When the (110) face of Li2Ta3WO12 (Cmm2) is calculated with DFT (r2SCAN), the γ_surf is 0.53 J m⁻².
When O at an interstitial site (O_i) in Zr2Os3Ir (P6_3/mmc) is calculated with DFT (r2SCAN), the single-atom oxygen binding energy in the host is 1.30 eV, the relaxation volume of one O interstitial is 7.8 Å3 and the change in total magnetization of the cell upon insertion of one O atom is 0.00 μB.
When sodium cuprate(III) (Cmcm) is calculated with DFT (r2SCAN), the ΔHf is -1.14 eV/atom.
We ran DFT (r2SCAN) on the (10-11) face of CsAu2Sn2 (P-3m1) (remark: perhaps lowered by a distortion) and found that its γ_surf is 0.38 J m⁻².